δ-Y2S3 (space group P21/m) was studied in LDA, where its lattice constant a equals 10.011 Å, its lattice constant b equals 3.945 Å, its lattice constant c equals 17.240 Å and its cell angle β equals 98.70 degrees.
Within revTPSS, Ca3Cr2Si3O12 (space group Ia-3d) is found to have a lattice constant a of 12.035 Å. In the lab, it shows a = 12.05 Å (garnet).